formula; case; theory; remark; mean ICOHP for F-H pairs where the added F binds to 1 H [eV]; average F–H ICOBI of added F atoms coordinated to 1 H
initially bare diamond(100), with symmetric dimers (2×1), after adsorbing 15.8 HF per nm²; 1.01 nm² cell; r2SCAN+rVV10; "from a provisional projection; r2SCAN+rVV10's magnetism here may be an artefact"; -8.94; 0.61